DFT results

4H-SiC, vacancy-P pair (V_{C}–P_{C}), 4H polytype, charge +1, Cs symmetry, atom: the defect's P, with 4 Si as neighbours / RPBE at r²SCAN's lattice / Einstein frequency along the stiffest axis (all other atoms fixed) 457 cm⁻¹
cubic diamond (C), B-Al pair (B_{C}–Al_{C}), charge -1, C3v symmetry, atom: the defect's B, with 3 C and 1 Al as neighbours / HSE06 at r²SCAN's lattice / Einstein frequency along the stiffest axis (all other atoms fixed) 1043 cm⁻¹
hexagonal BN, Si-O pair (Si_{B}–O_{N}), at the measured lattice, charge -2, C1 symmetry, atom: the defect's O, with 2 B as neighbours / HSE06 / Einstein frequency along the stiffest axis (all other atoms fixed) 895 cm⁻¹
MgO (No. 225), H-F pair (H_{i}–F_{O}), charge 0, C3v symmetry, atom: the defect's F, with 1 H and 3 Mg as neighbours / r2SCAN / Einstein frequency along the stiffest axis (all other atoms fixed) 435 cm⁻¹ / second-highest vibrational wavenumber from the single-atom partial Hessian (all other atoms frozen) 432 cm⁻¹ / ν̃_E (softest axis, all other atoms fixed) 432 cm⁻¹
wurtzite GaN (P63mc), Sc on Ga's site next to interstitial N, charge +2, Cs symmetry, atom: the defect's N, with 1 N, 1 Ga and 1 Sc as neighbours / r2SCAN / Einstein frequency along the stiffest axis (all other atoms fixed) 1340 cm⁻¹ / second-highest vibrational wavenumber from the single-atom partial Hessian (all other atoms frozen) 388 cm⁻¹ / ν̃_E (softest axis, all other atoms fixed) 229 cm⁻¹
HfZrO4 (Pc), Si on Hf's site next to Si on Hf's site, polar orthorhombic phase, Hf and Zr in alternate (001) planes, charge 0, C1 symmetry, atom: the defect's Si with the longer distance to its nearest O, with 5 O as neighbours / r2SCAN / Einstein frequency along the stiffest axis (all other atoms fixed) 525 cm⁻¹ / second-highest vibrational wavenumber from the single-atom partial Hessian (all other atoms frozen) 494 cm⁻¹ / ν̃_E (softest axis, all other atoms fixed) 413 cm⁻¹
wurtzite AlN (No. 186), N-N pair (N_{i}–N_{i}), charge -1, C1 symmetry, atom: the other of the defect's two N, with 2 N and 2 Al as neighbours / r2SCAN (remark: the defect has a further local mode, which wasn't calculated) / Einstein frequency along the stiffest axis (all other atoms fixed) 1003 cm⁻¹ / second-highest vibrational wavenumber from the single-atom partial Hessian (all other atoms frozen) 868 cm⁻¹ / ν̃_E (softest axis, all other atoms fixed) 447 cm⁻¹
CuAu-I ordered InGaAs2 (No. 115), Zn-S pair (Zn_{Ga}–S_{As}), In and Ga in alternate (001) planes (the real alloy is mostly random), charge 0, Cs symmetry, atom: the defect's S, with 1 Ga, 1 Zn and 2 In as neighbours / PBEsol at r²SCAN's lattice / Einstein frequency along the stiffest axis (all other atoms fixed, 64-site supercell, single k-point) 239 cm⁻¹